Simulation summary

monoclinic LaO6SbSr2 (P21/c, monoclinic) by DFT (r2SCAN) => number of electrons in occupied 5d states per La atom 1.3, occupied La 5d band centre relative to the VBM -2.14 eV, number of electrons in occupied 4f states per La atom 0.3, occupied La 4f band centre relative to the VBM -1.14 eV, number of electrons in occupied 5s states per Sb atom 0.7, occupied Sb 5s band centre relative to the VBM -6.87 eV
trigonal CoO8RbTc2 (P-3, trigonal) by hybrid DFT (HSE06) => magnitude of the largest Co magnetic moment within atomic spheres 2.59 μ_B, magnitude of the largest Tc magnetic moment within atomic spheres 0.20 μ_B